Simulation summary

Crystal	Symmetry	System	Method	Remark	D(E) averaged from about 0.4 eV below to about 0.4 eV above EF [states/eV per atom]
Sn3SiGe4	P-43m	-	DFT (LDA)	doubtful	0.062
HfZrCN	R3m	Na substituting for Hf, 1 in 7	DFT-PBEsol	-	0.189